{"formula": "W (100)", "xc": "r2SCAN+rVV10", "remark": "the program warned about an electronic state; the slab's magnetism may be an artefact", "mean d-band energy of surface-layer W relative to the Fermi energy [eV]": 0.11}